compound & space group & functional & remark & result \\
\hline
schneiderhöhnite (Fe₄As₅O₁₃) & - & mBEEF & not the ground state & magnetic moment per atom 0.86 μ_B/atom \\
Sr₂SnO₄ (strontium orthostannate) & #138 & MS2 & - & hole effective mass (harmonic mean over directions) 1.881 m_e \\